DFT results

gas-phase dissociative ionization e⁻ + AlMe2(OCH2CF3) → AlMe(OCH2CF3)⁺ (rearranged) + CH3 + 2 e⁻ / B2GP-PLYP-D3(BJ)//ωB97X-D3(BJ) (remark: not checked against measurements) / thermochemical threshold at 0 K: 9.54 eV
Ba-substituted polar orthorhombic Hf<sub>0.5</sub>Zr<sub>0.5</sub>O<sub>2</sub> with Ba on 6.25% of cation sites and 3.12% of the O sites vacant to compensate it, (111)-oriented film, ε = -2% (biaxial), one Hf<sub>15</sub>Zr<sub>15</sub>Ba<sub>2</sub>O<sub>62</sub> special quasirandom structure, monodomain, x1 along the long cell axis, x3 along P referenced to fluorite / r2SCAN (remark: not checked against measurements) / elastic stiffness coefficient c11 (Voigt notation): 370 GPa / elastic stiffness coefficient c22 (Voigt notation): 329 GPa / elastic stiffness coefficient c33 (Voigt notation): 338 GPa / elastic stiffness coefficient c23 (Voigt notation): 104 GPa / elastic stiffness coefficient c13 (Voigt notation): 114 GPa / elastic stiffness coefficient c12 (Voigt notation): 140 GPa
isolated neutral V–Ag atom pair, lowest electronic state obtained, classical binary collision, repulsive part of the potential only, energy in the centre-of-mass frame / scalar-relativistic ωB97M-V (remark: not checked against measurements) / MTCS at 100 eV: 4.04 Å² / MTCS at 300 eV: 2.50 Å² / MTCS at 1000 eV: 1.38 Å² / MTCS at 3000 eV: 0.721 Å²
suspended 8-cation-layer-thick TiO<sub>2</sub> membrane cut parallel to the (100) plane of anatase (I41/amd), (2×1) cell, 2 H<sub>2</sub>O(ads)/72 Å² on each side / r2SCAN+rVV10 (remark: the same calculation in HSE06 missed its lab check; sensitive to the arrangement of H; the k-mesh can miss a band edge) / average bulk-referenced IP of the two surfaces: 7.05 eV
an N dangling bond (backed by three Ga) with O in place of the N near the interface of SiO2 on the polar faces of GaN, 1.0 Å into the GaN from interface 2, the N face, (000-1), of GaN against SiO2 / HSE06 (remark: one site in one model; shallow levels aren't counted) / charge state stable throughout the band gap of GaN: 0.00 e
oxygen vacancy in amorphous Ga–Zn–O (Ga:Zn = 1:1), structure 5, 162 atoms per cell, E<sub>F</sub> = E<sub>C</sub>, μ = ½E(O<sub>2</sub>) / HSE06 (remark: a learned potential made the glass; not checked against measurements; a lower path may be missing) / E<sub>f</sub> + E<sub>m</sub> (lowest formation energy, long-range migration barrier), q = +2: 5.02 eV
low-density amorphous structure of InGaZnO<sub>4</sub> at 4.75 grams per cubic centimetre, Ga atom (bonded to 5 O; to 4 O without the defect; 2.10 Å from the defect) at an O vacancy (charge +2; the missing O was bonded to 1 In, 1 Ga and 1 Zn; nearest metals Ga at 2.1 Å, In at 2.5 Å, Zn at 2.5 Å, In at 3.3 Å and Ga at 3.4 Å) / HSE06 on r2SCAN geometries (remark: such values missed their lab check; a learned potential made the glass) / ⁷¹Ga NMR quadrupolar coupling parameter C_Q: -19.6 MHz
diamond cubic Si [Fd-3m], interstitial Os, charge -1, spin 1/2, about D2d symmetry, nucleus: Os with 10 Si at 2.46 to 2.71 Å, part of the defect and with the most spin / DD-PBE0 on HSE06 geometries (remark: transition-metal guests' couplings missed their lab check; the orbital term is left out, and may be large; the isotropic part lacks core polarization) / ¹⁸⁹Os anisotropic hyperfine parameter b (A<sub>∥</sub> = a + 2b): -26.7 MHz
gas-phase reaction AlHMe2 + H2O → AlMe2(OH) + H2 / ωB97M-V//PBE0-D3(BJ) (remark: not checked against measurements) / heat of reaction at 298 K (ΔH, negative if exothermic): -130.5 kJ mol⁻¹ / ΔG (298 K, 1 bar): -124 kJ mol⁻¹ / ΔG (500 K, 1 bar): -120 kJ mol⁻¹ / ΔG (700 K, 1 bar): -117 kJ mol⁻¹
HF-promoted aqueous hydrolysis of SiH<sub>3</sub>-F at the Si-F bond, 3 additional explicit H₂O, etchant at 1 mol L⁻¹, associative reaction path / DLPNO-CCSD(T)/CBS//B3LYP-D4 plus ωB97M-V/SMD solvation (remark: this method missed its lab check) / free energy of activation ΔG<sub>act</sub> (25 °C, max. rise from reactants or any prior minimum): 75.3 kJ mol⁻¹ / log₁₀(k<sub>TST</sub>/s⁻¹) per bond (25 °C, [etchant] = 1 M): -0.4
N_O defect in a-In-Zn-O (In/Zn = 2/1), O site originally coordinated by four In atoms at 2.10, 2.18, 2.26 and 2.26 Å / HSE06 (remark: a learned potential made the glass; not checked against measurements, and a related check on crystals missed; one site in one model) / (+1/-1) thermodynamic transition level above the valence band edge: 1.80 eV
a 4-layer stack of BN in Ab Ba Ab Ba stacking, sites lettered from the bottom, anions in capitals / r2SCAN+rVV10 / Δz between the facing atomic planes of layers 1 and 2 (bottom layer = 1): 3.286 angstrom / Δz between the facing atomic planes of layers 2 and 3 (bottom layer = 1): 3.272 angstrom / Δz between the facing atomic planes of layers 3 and 4 (bottom layer = 1): 3.286 angstrom
SrNi<sub>3</sub>Ge<sub>2</sub> [P6<sub>3</sub>/mmc], single-crystalline, (10-11) top surface, in-plane current with I ⟂ [-12-10], specularity parameter p = 0 at all surfaces / r2SCAN + a Boltzmann size-effect model (remark: not checked against measurements; its bulk resistivity comes from a calculation that missed its lab check) / 295 K resistivity of a square nanowire, 5 nm × 5 nm cross-section: 588 μΩ-cm / 295 K resistivity of a square nanowire, 10 nm × 10 nm cross-section: 381 μΩ-cm / 295 K resistivity of a square nanowire, 20 nm × 20 nm cross-section: 276 μΩ-cm
gaseous OSiMe3, name: trimethylsiloxyl radical / ωB97M-V//ωB97X-D3(BJ) / O(2p) character of the attached electron's orbital at the anion's equilibrium geometry: 77 % / C(2p) character of the attached electron's orbital at the anion's equilibrium geometry: 15 % / r.m.s. radius of the attached electron's orbital in the geometry-optimised anion: 1.5 angstrom
a free-standing (111) film of 5 cation layers cut from monoclinic (P21/c) Hf0.5Zr0.5O2, Hf and Zr in alternate planes, bare / r2SCAN+rVV10 (remark: not checked against measurements) / surface energy σ (mean of both faces): 1.64 J m-2 / relative energy ΔE referenced to monoclinic P21/c bulk: 502.5 meV per cation / absolute vacuum-level difference between the two surfaces: 0.01 eV
gas-phase reaction SiF4(NH3) → SiF4 + NH3 / a collision-limit estimate on r2SCAN-D4//PBE0-D3(BJ) (remark: not checked against measurements) / log10 of an upper bound on the high-pressure rate constant in s⁻¹ at 200 °C: 13.0
Al(CH3)2I adsorbed on Al-terminated Al3Ti(110) / r2SCAN+rVV10//rev-vdW-DF2 (remark: the same calculation in rev-vdW-DF2 missed its lab check; an adsorbate has partly split; some starts fell apart, so it may be short-lived) / surface binding energy of the adsorbate, E<sub>b</sub> (negative if bound): -1.37 eV / formation energy relative to Al(s), CH<sub>4</sub>(g), HI(g) and H<sub>2</sub>(g): -1.04 eV
gas-phase electron-impact dissociative ionization e + GeF(OH)<sub>3</sub> → GeF(OH)<sub>2</sub>⁺ + OH + 2e / CCSD(T)//ωB97X-D3(BJ) (remark: not checked against measurements) / thermochemical threshold at 0 K: 12.93 eV
SiHCl<sub>3</sub> adsorbed on the hydroxylated (0001) surface of α-Al<sub>2</sub>O<sub>3</sub>, with 15.3 bridging OH groups per nm², associative (non-dissociative) adsorption at 0.73 nm⁻² / HSE06-D3//r2SCAN+rVV10 (remark: not checked against measurements) / adsorption energy, negative when adsorption is favourable: -0.60 eV
4H-SiC, substitutional titanium impurity at the silicon site neighboring a carbon vacancy, 4H polytype, charge +1, spin 1/2, on the hexagonal site of C and the quasi-cubic site of Si, about Cs symmetry, nucleus: Si with 3 C at 1.85 to 1.88 Å, 3.0 Å from the atom with the most spin, mean of 2 alike / HSE06 / ∫(ρ↑ − ρ↓) dV over the atom's Voronoi cell: 0.060 electrons / l = 0 projected spin population in the atom's PAW sphere: 0.003 electrons / p-projected spin magnetization within the atom's PAW sphere: 0.016 electrons / atomic d spin population ρ<sub>d</sub> (PAW sphere): 0.003 electrons
one excess Ag atom in hydrogenated a-Si with 10% H, net charge +1, mean of the cells / PBEsol on r2SCAN geometries (remark: not checked against measurements; a learned potential made the glass) / E<sub>m</sub> for migration 10 Å away from the lowest-energy site: 1.04 eV
CrB-type ZrAl [Cmcm], axes a < c < b / RPBE + Boltzmann transport with electron-phonon scattering (remark: the same calculation in r2SCAN missed its lab check on Hall coefficients for a constant mean free path; so anisotropic that a polycrystal's value can lie far from the mean) / ordinary low-field Hall coefficient R<sub>H</sub> for B ∥ a at 295 K (negative for electrons): 13.1 ×10⁻¹⁰ m³/C / initial slope dρ_H/dB of the ordinary Hall resistivity for B ∥ b at 295 K (negative if electron-like): 1.20 ×10⁻¹⁰ m³/C / ordinary Hall coefficient R<sub>0</sub> in the low-field limit (T = 295 K, H ∥ c, negative for electrons): 1.77 ×10⁻¹⁰ m³/C / directional mean of the ordinary Hall coefficient for ω<sub>cτ</sub> ≪ 1 at 295 K (R<sub>H</sub> < 0 for electrons): 5.37 ×10⁻¹⁰ m³/C / μ<sub>Hall</sub> (295 K, e-ph scattering only, from direction-averaged quantities): 16 cm2/V·s
NiF<sub>2</sub>(110) facet, reaction Ni* + 2 F* + HCl(g) → Ni vacancy + NiFCl(g) + HF(g) at a top Ni atom (originally bonded to 5 F), surface unit cell of 1.20 nm² / RPBE//r2SCAN+rVV10 (remark: r2SCAN+rVV10 missed its lab check on which materials etch) / ΔE<sub>rxn</sub> per atom removed (overall reaction): 2.15 eV
the gas-phase dissociation BiPh3 → BiPh2 + Ph / r2SCAN-D4//ωB97X-D3(BJ) (remark: not checked against measurements) / BDE at 0 K: 2.41 eV